With DD-PBE0 on HSE06 geometries, we obtain for Ta incorporated on the Si sublattice in 4H-silicon carbide (P63mc, #186) (4H polytype, charge 0, spin 1/2, on the quasi-cubic site of Si, about C1 symmetry, nucleus: Ta with 5 C at 2.02 to 2.92 Å, part of the defect and with the most spin) (remark: not fully relaxed) a N↑ − N↓ in the atom's Voronoi cell of 0.568 electrons.

Calculations on W incorporated on the Hf sublattice in o-hafnium oxide (Pca21, #29) (charge -1, spin 3/2, about C1 symmetry, nucleus: Hf with 7 O at 2.05 to 2.27 Å, 3.4 Å from the atom with the most spin) with HSE06 (remark: the electron may be partly the host's own) yield a N↑ − N↓ in the atom's Voronoi cell of 0.010 electrons, an atomic s spin population ρs (PAW sphere) of 0.001 electrons and a d-orbital spin population in the atom's PAW sphere of 0.009 electrons.